Calculated properties

With DFT-PBEsol, we obtain for orthorhombic Ta3CN2 (space group Amm2, no. 38) (+1.6% uniaxial strain along [100]) a lattice parameter a of 2.959 angstrom, a cell length b of 9.127 angstrom, a lattice constant c of 5.152 angstrom, a mass density of 13.91 g/cm³, a mean nearest-neighbour (NN) spacing of 2.089 angstrom and a min. Ta–1NN distance of 2.033 angstrom.

With DFT-r2SCAN, we obtain for face-centered cubic metallic rhodium a density of states N(E) averaged over approximately E_F ± 0.2 eV of 1.264 states/eV per atom, a ⟨v_F⟩ of 6.304 10⁵ m/s and a melting point of 1934 K. When it is measured, the melting point is 2000 °C.

Calculations on monoclinic CoPd3Ge2Si2 (space group Pm, no. 6) with MACE-MPA-0 (machine-learned potential) yield a compression modulus of 138 GPa.

Calculations on rhombohedral InGaO3 (space group R32, no. 155) (+2% biaxial strain in the (0001) plane) with DFT-PBEsol yield a strain perpendicular to the (0001) plane of -1.814 %.